Computed values

non-crystalline InGaZnO4, O atom (bonded to 1 In, 1 Ga and 1 Zn at 1.86 to 2.13 Å), quenched structure 8, no defects by LAK on r²SCAN geometries (remark: such values missed their lab check; a learned potential made the glass) → ¹⁷O quadrupole coupling constant (C_Q) -4.07 MHz